Simulation summary

At the r2SCAN level, NaFe2GeN [Cmcm] shows an average volume per atom of 13.9 Å^3/atom. At the r2SCAN level, La2Pt3Ge5 [Cmc2_1] shows a density ρ of 10.39 g cm⁻³, an E_hull (compound itself excluded from the hull) of 112 meV per atom, a cohesive energy of the solid of 5.25 eV/atom and a density of states at the Fermi energy of 0.28 per eV per atom. According to PBE, La3Ni3SbAs2 [Cmcm] has an average volume per atom of 21.8 Å^3/atom. According to r2SCAN+rVV10, Cs2HfHgPo4 [I-42m] has a magnetic moment of 0.00 Bohr magnetons per atom. According to r2SCAN+rVV10, CuBeAs [F-43m] has a density ρ of 5.79 g cm⁻³, an E_hull (compound itself excluded from the hull) of 184 meV per atom and a cohesive energy of the solid of 3.66 eV/atom. At the r2SCAN+rVV10 level, CdAs [I4/mmm] shows a heat of formation of 0.02 eV/atom. According to HSEsol, Mg3CdS4 [Pm] has a calculated smallest direct band-gap energy Eg,dir of 3.63 eV, a density ρ of 2.85 g cm⁻³ and an E_hull (compound itself excluded from the hull) of 41 meV per atom. According to r2SCAN+rVV10, OsRhSb5Se [P1] has a density ρ of 8.40 g cm⁻³, an E_hull (compound itself excluded from the hull) of 35 meV per atom and a cohesive energy of the solid of 4.16 eV/atom. At the r2SCAN+rVV10 level, Cs7Tl2Bi3Sb6 [R3m] shows a density ρ of 6.08 g cm⁻³ and a cohesive energy of the solid of 2.38 eV/atom. At the r2SCAN level, KNaCuAs [Pmmn] shows a calculated smallest direct band-gap energy Eg,dir of 1.00 eV. At the r2SCAN+U level, Li4Fe4MoO10 [C2/m] shows a calculated bandgap of 0.77 eV. At the r2SCAN level, Ba3ZnS4 [I-43m] shows an average volume per atom of 26.7 Å^3/atom. According to PBE, KCuZnTe2 [Cccm] has a calculated smallest direct band-gap energy Eg,dir of 1.24 eV. At the PBE level, CeCoSi [P4/nmm] (spin-paired calculation) shows a density ρ of 6.99 g cm⁻³, a cohesive energy of the solid of 5.28 eV/atom and a density of states at the Fermi energy of 3.14 per eV per atom. At the r2SCANh level, CaCuO2Br [Cmcm] shows an average volume per atom of 17.2 Å^3/atom. At the r2SCAN level, TiCuAl [Amm2] shows a largest atom-resolved magnetic moment of 1.00 μB, a spontaneous magnetization of 0.34 T, an absolute value of the spin polarization at EF of 17 % and a min(E_non-FM) − EFM of 25 meV per magnetic atom. At the r2SCAN level, KPd2As2 [I4/mmm] shows a shear modulus of 18 GPa and a Young's modulus of elasticity of 44 GPa. According to r2SCAN+rVV10, Ti5Se4S2Cl8 [P3] has a calculated bandgap of 0.00 eV. At the r2SCAN+rVV10 level, Rb2Te3 [Pnma] shows a magnetic moment of 0.00 Bohr magnetons per atom. At the r2SCAN+U level, CrIClF [Fddd] shows a magnetic moment of 0.00 Bohr magnetons per atom. At the PBE level, KAu2Al2 [I4/mmm] shows a magnetic moment of 0.00 Bohr magnetons per atom. At the HSEsol level, CsAg3S2 [R-3m] shows a calculated bandgap of 2.48 eV. At the r2SCAN+rVV10 level, BaAg2Hg2S4 [P-1] shows a density ρ of 6.79 g cm⁻³ and a cohesive energy of the solid of 3.16 eV/atom. At the r2SCAN+U level, Ti7F27 [C2/m] shows a calculated smallest direct band-gap energy Eg,dir of 0.71 eV. At the r2SCAN level, ScCoH6 [Fm-3m] shows a density ρ of 2.31 g cm⁻³ and a cohesive energy of the solid of 2.90 eV/atom. At the HSE06 level, CdGe2P2 [P1] shows a calculated bandgap of 1.18 eV. According to HSEsol, K2BrCl [Cm] has a magnetic moment of 0.00 Bohr magnetons per atom. According to r2SCAN linear response, Monte Carlo, KLaCo2O5 [P4/mmm] has a Néel temperature from linear-response theory of 778 K. According to r2SCAN, Ba2Pd3Si5 [Ibam] has an average volume per atom of 19.9 Å^3/atom. According to PBE, Ni4Ga3Al [R3] has an average volume per atom of 12.6 Å^3/atom. According to r2SCAN+U, LiCrO3 [Pnma] has a heat of formation of -1.84 eV/atom. At the PBEsol level, Zr6FeAl2 [P-62m] shows a heat of formation of -0.32 eV/atom.